DFT results

| crystal | space group | system | method | calculated direct band gap [eV] |
|---|---|---|---|---|
| ordered AlP₀.₈Sb₀.₂ | Cm | (010) face, film 5.9 angstroms in thickness | r2SCAN | 0.704 |
| CdHg₂SeTe₂ | Cmc2₁ | (010) face, film 7.8 angstroms in thickness | HSE06 | 1.584 |